First-principles data

As measured, Ag (Fm-3m) has a mean surface energy of 1.14 J/m² (crystal-vapour). At the RPBE level, the (0001) surface of 4H-Ag (P63/mmc) (4.8 Å film) shows a surface energy σ of 0.54 J m⁻². According to WC, the (111) cubic YSn3 surface (5.4 Å thick) (remark: doubtful: it includes the strain energy of another functional's geometry) has a surface energy σ of 0.66 J m⁻². Measurements on In (I4/mmm) find a mean surface energy of 0.63 J/m² (generally measured just below the melting point). According to PET-OMAD-S (machine-learned potential), the (100) body-centered tetragonal In surface (10.1 Å thick) (remark: doubtful) has a surface energy σ of 0.47 J m⁻². At the DFT (PBE) level, the (111) surface of NaTl-type LiZn (Fd-3m) (3.5 Å film) (remark: doubtful: it includes the strain energy of another functional's geometry) shows a surface energy σ of 0.68 J m⁻². According to DFT (PBE), the (100) rutile GeO2 surface (P42/mnm) (11.2 Å thick) has a surface energy σ of 0.79 J m⁻². At the rigid-ion Morse (force field) level, the (001) Mg3Zn2O5 surface (Immm) (15.1 Å thick) shows a surface energy σ of 1.96 J m⁻². According to PBE+D4+U, the (010) Mg4ZnO5 surface (Immm) (8.4 Å thick) (remark: doubtful: it includes the strain energy of another functional's geometry) has a surface energy σ of 1.11 J m⁻². According to PET-MAD-S 1.6 (machine-learned potential), the (001) marcasite FeTe2 surface (7.8 Å thick) has a surface energy σ of 1.05 J m⁻². At the MACE-MPA-0 (machine-learned potential) level, the (111) antifluorite K2S surface (12.5 Å thick) shows a surface energy σ of 0.19 J m⁻². According to EAM (force field), the (110) B2 NiAl surface (Pm-3m) (8.0 Å thick) has a surface energy σ of 1.88 J m⁻². At the DFT (PBEsol) level, the (100) CoPtGeSi surface (Pmn21) (3.5 Å thick) shows a surface energy σ of 1.58 J m⁻². According to PET-MAD-S 1.6 (machine-learned potential), the (111) vacancy-ordered double perovskite Cs2HfCl6 surface (6.0 Å thick) has a surface energy σ of 0.08 J m⁻². According to PET-OMAD-S (machine-learned potential), the (11-20) surface of GaAlN2 (P3m1) (7.9 Å film) has a surface energy σ of 2.08 J m⁻². At the MACE-MPA-0 (machine-learned potential) level, the (11-20) CuPt-ordered InAlP2 surface (6.1 Å thick) shows a surface energy σ of 0.68 J m⁻². According to DFT (PBEsol), the (11-20) ZrNbCN surface (R3m) (4.8 Å thick) has a surface energy σ of 3.11 J m⁻². According to DFT (PBE), the (001) HfTiO4 surface (P2/c) (7.7 Å thick) has a surface energy σ of 1.06 J m⁻². According to DFT (PBE), the (100) PVO4 surface (I-4) (10.5 Å thick) has a surface energy σ of 0.63 J m⁻². According to PET-OMAD-S (machine-learned potential), the (010) BeHgZnTe3 surface (Cm) (4.3 Å thick) has a surface energy σ of 0.25 J m⁻². At the DFT (PBEsol) level, the (001) surface of B20 RuGe (P213) (7.2 Å film) shows a surface energy σ of 1.94 J m⁻². According to r2SCAN meta-GGA, the (110) surface of fluorite-type LaH2 (Fm-3m) (5.9 Å film) (remark: doubtful: it includes the strain energy of another functional's geometry) has a surface energy σ of 0.95 J m⁻². At the r2SCAN meta-GGA level, the (110) AlAs surface (6.1 Å thick) (remark: doubtful: it includes the strain energy of another functional's geometry) shows a surface energy σ of 0.91 J m⁻². At the EAM (force field) level, the (110) Ti4AgCu surface (P4/mmm) (8.2 Å thick) shows a surface energy σ of 1.38 J m⁻². According to r2SCAN+rVV10, the (001) pyrite-type CuS2 surface (5.7 Å thick) (remark: doubtful: it includes the strain energy of another functional's geometry) has a surface energy σ of 0.45 J m⁻². According to SevenNet-l3i5 (machine-learned potential), the (11-20) LaY surface (P-6m2) (9.0 Å thick) has a surface energy σ of 0.54 J m⁻².